silicon carbide (F-43m), embedded four-layer slab with hexagonal stacking on (111), both faces together; r2SCAN; expansion normal to the fault 0.035 Å; step in an electron's potential energy across the fault (going towards the cation face) 0.501 eV
InP (F-43m), intrinsic stacking fault on (111), with 10×10²⁰ free electrons per cm³; r2SCAN; expansion normal to the fault -0.003 Å
indium antimonide (F-43m), intrinsic-type stacking fault on the (111) plane, under 3% tensile strain along the plane's normal, counting the work against that constant stress; r2SCAN; expansion normal to the fault 0.01 Å; step in an electron's potential energy across the fault (going towards the cation face) -0.004 eV